Simulation summary

[DFT-r2SCAN] V-Mn-Co-Ga compound VMn4Co10Ga5 (R-3m): ρλ along the worst axis = 990 ×10⁻¹⁶ Ω m²
[DFT-r2SCAN] yttrium scandium tin carbide YSc2SnC (P4/mmm): ρλ along the worst axis = 22.1 ×10⁻¹⁶ Ω m²